## trigonal BaYAu2Sb2 (#164)
r²SCAN+rVV10 results
permittivity at 633 nm (ε1): 7.0
permittivity at 633 nm (ε2): 25

## tetragonal Zr2Rh (#140)
r2SCAN results
permittivity at 633 nm (ε1): 0.57
permittivity at 633 nm (ε2): 26

## orthorhombic MgRh2Ga3 (#65)
r2SCAN results
permittivity at 633 nm (ε1): -4.8
permittivity at 633 nm (ε2): 7.0

## Cu9S5 (R-3m)
r2SCAN results
permittivity at 633 nm (ε1): 11
permittivity at 633 nm (ε2): 5.0

## monoclinic Ag7Zn3 (#12)
r2SCAN results
permittivity at 633 nm (ε1): -17
permittivity at 633 nm (ε2): 4.0

## tetragonal Ti2Nb2Ir (#139)
r2SCAN results
permittivity at 633 nm (ε1): -10
permittivity at 633 nm (ε2): 27

## orthorhombic BaMg4Au (#51)
r2SCAN results
permittivity at 633 nm (ε1): -11
permittivity at 633 nm (ε2): 16

## monoclinic Ca2Ir2In3 (#12)
r2SCAN results
permittivity at 633 nm (ε1): -2.7
permittivity at 633 nm (ε2): 13